Compound  Space group  System  Functional  Remark  Result
GaN  -  boron–lithium defect pair (B(Ga)–Li(Ga)), charge -1, spin 1/2, about C1 symmetry, nucleus: Ga with 4 N at 1.93 to 2.00 Å, 4.38 Å from the atom with the most spin  HSE06  -  ⁶⁹Ga quadrupole coupling constant 9.32 MHz; η_EFG 0.68; atomic spin population (Voronoi partitioning) 0.011 electrons; s-projected spin magnetization within the atom's PAW sphere 0.002 electrons; l = 1 component of the spin population in the atom's PAW sphere 0.010 electrons; Nd↑ − Nd↓ in the atom's PAW sphere 0.002 electrons
(101) surface of α-cristobalite SiO2 with a single-silanol density of 4.9 nm⁻²  -  etch step (*O)3SiF + HF(g) + H2O(g) → (*O)2SiF2 + *OH + H2O(g) (HF breaking the Si-O back bond, with H2O as the proton's relay; biaxially strained by -4%), cell area 1.50 nm²  rev-vdW-DF2//r2SCAN+rVV10  r2SCAN+rVV10 missed its lab check on barriers; a better way to the gas may need less  ΔE_overall (maximum of later-state minus earlier-state energy, incl. desorption) 1.45 eV
3C-SiC  #216  cobalt substitutional on silicon, 3C polytype, charge 0, spin 1/2, about Cs symmetry, nucleus: Co with 4 C at 1.93 to 1.94 Å, part of the defect and with the most spin  PBEsol on HSE06 geometries  another electronic state than HSE06's  atomic spin population (Voronoi partitioning) 0.481 electrons
reaction Si2Cl6* → 2 SiCl3* on Ni-terminated δ-Ni2Si(100) (axes b < a < c) precovered with 13.4 Si per nm²  -  supercell area of 1.05 nm²  optB88-vdW//rev-vdW-DF2  the same calculation in rev-vdW-DF2 missed its lab check on clean surfaces' barriers; the surface itself rearranges; a lower path, on which other bonds change too, may exist; only an estimate, as no saddle converged  activation barrier for the back reaction starting from separately adsorbed products 2.33 eV